Computed values

single Cu atom adsorbed on a pseudomorphic Co single layer on Cu(100) | GGA-PBEsol (remark: the added element's arrangement is assumed) | adatom–surface-atom exchange energy -0.250 eV